Calculated properties

tetragonal Ir2Si2U in No. 129
functional: PBEsol+SOC
remark: not the ground state
magnetic moment: 0.15 μB per atom

tetragonal Cr2Ir5Ni in No. 139
functional: r2SCAN+rVV10
formation energy: -0.17 eV per atom

LaPdCuZn in R3m, -0.5% biaxial strain in the (0001) plane
functional: mBEEF
density of states within about 0.2 eV of the Fermi level: 0.571 states/eV per atom
mean Fermi velocity: 5.232 10⁵ m/s

triclinic Li4H16Sb3PC4O12 in No. 1
functional: HISS
calculated smallest direct gap: 6.030 eV